formula, symmetry, theory, calculated electronic band gap [eV]
Al2Ti2O7 (aluminum titanium oxide), C2/c, revTPSS, 3.7